At the harmonic transition-state theory on rev-vdW-DF2 level, the reaction HCHO* → HCO* + H* on Mo(110) precovered with 1.8 CH2CHCHCH2 per nm² (1.12 nm² cell) (remark: this method missed its lab check on clean surfaces' barriers; the layer has a lower arrangement that the search missed) shows a log10 k_fwd (s⁻¹) at 200 °C of 10.0, a log10 k_fwd (s⁻¹) at 300 °C of 10.6, a log10 k_fwd (s⁻¹) at 400 °C of 11.0 and a log10(k_rev/s⁻¹) at 300 °C, per site at unit coverages of 4.6.
At the harmonic transition-state theory on rev-vdW-DF2 level, the loss of one H atom from adsorbed HCOOH to the Ru(10-15) surface, leaving COOH* and H*, at a C₂H₅ precoverage of 5.9 per nm² (surface cell area 1.35 nm²) (remark: this method missed its lab check on clean surfaces' barriers; the layer rearranges into a higher form than its reference, and a lower one may exist; the layer has a lower arrangement that the search missed; the search may have missed a lower arrangement of the layer) shows a log10 k_fwd (s⁻¹) at 200 °C of 5.9, a log10 k_fwd (s⁻¹) at 300 °C of 7.0 and a log10 k_fwd (s⁻¹) at 400 °C of 7.9.
At the harmonic transition-state theory on optB88-vdW//rev-vdW-DF2 level, the splitting of cyclo[C(CH₂CH₃)CH(O)CHCHCH] into an ethylcyclopentadienyl ligand and atomic oxygen (all adsorbed) on the (100) face of rhodium (remark: the same calculation in rev-vdW-DF2 missed its lab check on barriers) shows a log10 k_fwd (s⁻¹) at 200 °C of 6.6, a log10 k_fwd (s⁻¹) at 300 °C of 7.8, a log10 k_fwd (s⁻¹) at 400 °C of 8.7 and a log10(k_rev/s⁻¹) at 300 °C, per site at unit coverages of -0.6.
At the harmonic transition-state theory on RPBE//rev-vdW-DF2 level, the dissociation of adsorbed H₂O to adsorbed OH and H on Ir(111) with 3.1 preadsorbed acetylacetonate ligands per nm² (1.61 nm² cell, acac: acetylacetonate) (remark: the layer rearranges into a lower form than its reference; the layer has a lower arrangement that the search missed; the barrier may be too high, as the path starts above the reactants' lowest state; counts from the reactant's rearranged layer; the top may be too high, as its layer is in a higher form than the reactant's; the search may have missed a lower arrangement of the layer) shows a log10 k_fwd (s⁻¹) at 200 °C of 3.5, a log10 k_fwd (s⁻¹) at 300 °C of 5.3 and a log10 k_fwd (s⁻¹) at 400 °C of 6.6.